First-principles data

| Formula | Case | Functional | Remark | Initial-state Ga 1s binding-energy shift (relative to its element's mean in the defect-free film) [eV] | Initial-state Ga 1s binding-energy shift (relative to the same atom without the defect) [eV] |
|---|---|---|---|---|---|
| amorphous In-Ga-Zn oxide (In:Ga:Zn = 1:2:1) | Ga atom (bonded to 4 O; 3.09 Å from the defect) at interstitial H (charge +1; as a hydroxyl; nearest metals Ga at 2.5 Å, Zn at 2.5 Å, Zn at 2.6 Å, In at 2.8 Å and Ga at 3.0 Å) | r2SCAN | not checked against measurements; a learned potential made the glass; without the cell's charged background, about 0.2 eV higher per unit of positive charge; with the core hole its sign may differ | 0.29 | -0.07 |